Calculated properties

Q: What does r2SCAN give for Pd3Ag8 [C2/m]?
A: The real part ε_1 of the complex permittivity for 633 nm light is -7.3 and the imaginary part of the dielectric constant at a wavelength of 633 nm is 11.